Simulation summary

According to DFT-HSE06, trigonal BaZrN2O8 (P-3m1) has a calculated band gap of 4.77 eV.

According to rev-vdW-DF2, trigonal Ti3C2N (P-3m1) has a calculated band gap of 0.00 eV.

At the LDA (VWN) level, Sc6Bi2SbS3 (C2/m) shows a calculated band gap of 0.00 eV.

At the DFT-r2SCAN level, cubic Li3As (lithium arsenide) (Fm-3m) shows a calculated band gap of 1.73 eV.